DFT results

1. bare Cu(100), surface Cu atom (bonded to 8 Cu, and to P of the adsorbate; 0.1 Å above the adsorbate-free surface's top heavy atom) beside intact adsorbed PH3, coverage 0.99 per nm²: r2SCAN+rVV10 shortest Cu–Cu bond length 2.54 Å, max. Cu-Cu bond distance 2.55 Å, surface–adsorbate Cu–P bond length 2.22 Å